Simulation summary

According to PET-MAD-S 1.6 (machine-learned potential), a sheet of FeTaSe4 (+3.6% uniaxial strain along a shortest lattice vector) (remark: without LO-TO splitting) has a highest Γ-point phonon frequency of 308 1/cm.
According to r²SCAN+D3(BJ), BaAg2Pb (R-3m, #166) has a calculated band gap of 0.00 eV.